compound, symmetry, method, remark, result
Ni4V4NbP4, "I4/m, tetragonal", DFT (r2SCAN), the magnetic order is undecided, maximum magnetic moment on an individual atom 0.47 Bohr magnetons; saturation magnetization 0.00 T; absolute DOS spin polarization at EF 0.00 %; E(lowest non-FM order) − E(FM) -2 meV per magnetic atom
SrAl2Te2Se2, Cccm, r2SCAN+rVV10, -, formation energy -1.21 eV per atom